First-principles data

Formula & Symmetry & Functional & Elastic shear modulus [GPa] & Elastic modulus [GPa] & Poisson's ratio σ & Density ρ [g/cm3] & K [GPa] & Universal anisotropic index \\
\hline
LaY4P5 & No. 71 & DFT (r2SCAN) & 59.4 & 145 & 0.22 & 4.50 & 86.2 & 0.38 \\
BaCu2F8 & No. 5 & DFT (r2SCAN) & 16.4 & 41.9 & 0.27 & 4.20 & 29.1 & 1.3 \\